{"formula": "CuAg2SbTe4", "sg": "Cmmm, No. 65", "xc": "DFT-r2SCAN", "near-Fermi-level density of states (DOS, window half-width ≈ 0.4 eV) [states/eV per atom]": 0.469, "highest Γ-point phonon frequency of the simulation cell [cm-1]": 138.3}
{"formula": "BAl3Sb4", "sg": "R3m, No. 160", "case": "at 1 GPa", "xc": "DFT-r2SCAN", "volume [A^3/atom]": 26.3}
{"formula": "Ca2AuPd", "sg": "P4/mmm, No. 123", "xc": "DFT-r2SCAN", "crystallographic density Dx [g/cm^3]": 7.063, "average nearest-neighbor distance ⟨dNN⟩ [Å]": 3.082, "unit-cell parameter a [Å]": 5.013, "unit cell dimension c [Å]": 3.588, "average distance from the Pd site to its 8 nearest neighbors [Å]": 3.082}
{"formula": "YWN3", "sg": "R3c, No. 161", "case": "-3% uniaxial strain along [11-20], other dimensions held", "xc": "DFT-r2SCAN", "softest optical mode frequency at q = 0 (negative if unstable) [cm-1]": 123.0, "⟨ε∞⟩": 11.14, "long-wavelength refractive index n∞ averaged over polarisation directions": 3.337}
{"formula": "Ba2LuFeO6", "sg": "Fm-3m, No. 225", "xc": "LC-ωPBE", "remark": "not the ground state; without LO-TO splitting", "ω_max(Γ) [cm-1]": 766}
{"formula": "Zn3Cd2In2S8", "sg": "F222, No. 22", "xc": "PET-OMat-S+D3(BJ) (machine-learned potential)", "softest optical mode frequency at q = 0 (negative if unstable) [cm-1]": 39.88}
{"formula": "Cd5S3Se2", "sg": "I-4m2", "case": "-2% uniaxial strain along [001]", "xc": "DFT-PBEsol", "remark": "without LO-TO splitting", "ω_max(Γ) [cm-1]": 275}
{"formula": "HfMoS4", "sg": "C2/c, No. 15", "xc": "SOGGA", "remark": "doubtful: it includes the strain energy of another functional's geometry", "formation energy per atom [eV/atom]": -1.05}
{"formula": "Ba2PbSnO6", "sg": "C2/m", "xc": "mTASK", "remark": "doubtful", "hole effective mass (harmonic mean over directions) [m₀]": 0.694}
{"formula": "Y2TiIn2", "sg": "Immm", "case": "on the lattice of Y2ScIn2", "xc": "DFT-HSE06", "calculated energy band gap [eV]": 0.00}
{"formula": "Ge2Si", "sg": "P-3m1, No. 164", "case": "+1.5% biaxial strain in the (0001) plane", "xc": "PBEsol on HSE06 bands + spin-orbit coupling", "electron mobility perpendicular to the strained plane at 300 K [cm²/(V s)]": 240.8}
{"formula": "MgZn2O3", "sg": "I4/mmm, No. 139", "xc": "DFT-PBEsol", "volume [A^3/atom]": 9.6}
{"formula": "Pd2InAl", "sg": "P4/mmm", "xc": "MACE-MPA-0 (machine-learned potential)", "softest optical mode frequency at q = 0 (negative if unstable) [cm-1]": 74.67}
{"formula": "LiZrRhSn", "sg": "F-43m", "case": "-2.25% biaxial strain in the (001) plane", "xc": "PBEsol on HSE06 bands + spin-orbit coupling", "hole mobility μh at 300 K (averaged over directions) [cm²/(V s)]": 30.74, "average μh in the strain plane at 300 K [cm²/(V s)]": 34.21, "μh (300 K, perpendicular to the strained plane) [cm²/(V s)]": 23.80}
{"formula": "Ba2TiPtO6", "sg": "Fm-3m", "xc": "WC", "calculated energy band gap [eV]": 0.90}
{"formula": "LaTaN2O", "sg": "Ima2", "xc": "DD-r2SCANH", "calculated energy band gap [eV]": 1.85, "experiment": "LaTaN2O (perovskite): optical gap 2.0 eV (powder, 298 K, diffuse reflectance onset)"}